compound & system & functional & remark & enthalpy of mixing from the two-dimensional end members NbS$_2$ and NbSe$_2$ of the same structure type [meV atom⁻¹] \\
\hline
Nb$_4$Se$_3$S$_5$ & two-dimensional crystal & GFN1-xTB (tight binding) & doubtful: the cell and its end members may not have kept one structure & -10.73 \\